Calculated properties

1. SrAg2SiSe4 [I222, orthorhombic], mobile holes (h⁺): r2SCAN with spin–orbit coupling (remark: The undoped crystal's own electrons and holes change the coefficient by 10 μV/K or more up to 10¹⁸ per cm³ at 900 K, and the second set's often at heavier doping and lower temperature too. Those values hang on the gap, and on giving electrons and holes the same relaxation time. r2SCAN usually makes a gap too narrow. HSE06 gives these bands a gap of 0.97 eV) maximum power factor divided by relaxation time at 300 K 2.7 ×10¹⁰ W/(m K² s), maximum power factor divided by relaxation time at 600 K 7.3 ×10¹⁰ W/(m K² s), maximum power factor divided by relaxation time at 900 K 13 ×10¹⁰ W/(m K² s)
2. FeRuP4 [P2/m, monoclinic], electrons as charge carriers: HSE06 with spin–orbit coupling maximum power factor divided by relaxation time at 300 K 8.5 ×10¹⁰ W/(m K² s), maximum power factor divided by relaxation time at 600 K 24 ×10¹⁰ W/(m K² s), maximum power factor divided by relaxation time at 900 K 48 ×10¹⁰ W/(m K² s)